Computed values

V2RhCoGe2 (1 0 0) in Pmn2_1, 5.6 Å film by SevenNet-l3i5 (machine-learned potential) → surface energy 1.73 J m⁻²
Al2CS (11-20) in R3m, 10.4 Å film by GGA-PBE → surface energy 1.15 J m⁻²
Fe2CoNi (1 1 0) in Pmmm, 4.1 Å film by MEAM (force field) → surface energy 2.11 J m⁻²
HfZrN in Pmn21, (100) surface, 8.1 Å film by GGA-PBE (remark: doubtful: it includes the strain energy of another functional's geometry) → surface energy 2.32 J m⁻²
Ga3AlP2As2 in Cm, (010) surface, 9.8 Å film by GGA-PBEsol → surface energy 0.79 J m⁻²
YNi2P2 (1 0 0) in I4/mmm, 7.7 Å film by GGA-PBE (remark: doubtful: it includes the strain energy of another functional's geometry) → surface energy 1.60 J m⁻²
ordered Hf0.5Zr0.5O2 (1 0 0) in P2_1, 5.0 Å film by GGA-PBE (remark: doubtful: it includes the strain energy of another functional's geometry) → surface energy 1.60 J m⁻²
PdNiSi2 (0 1 0) in Pmc2_1, 5.8 Å film by LDA (remark: doubtful: it includes the strain energy of another functional's geometry) → surface energy 2.26 J m⁻²
ferroelectric lithium metaniobate (11-20) in R3c, 5.2 Å film by SevenNet-0 (machine-learned potential) → surface energy 0.76 J m⁻²
TiNbGa2 (1 1 0) in Pmmm, 11.4 Å film by MACE-MPA-0 (machine-learned potential) → surface energy 1.52 J m⁻²
CsAgF3 (1 0 0) in I4/mcm, 6.3 Å film by r²SCAN → surface energy 0.33 J m⁻²
BaSnF6 in R-3, (11-20) surface, 11.4 Å film by r²SCAN (remark: doubtful: it includes the strain energy of another functional's geometry) → surface energy 0.29 J m⁻²